compound & symmetry & functional & remark & net magnetization [μ_B/atom] \\
\hline
DyCuAl₃ & I4mm, No. 107 & r2SCAN meta-GGA & 4f moments left out & 0.00 \\
CaCd₂Zn & Cmcm, No. 63 & r2SCAN meta-GGA & - & 0.00 \\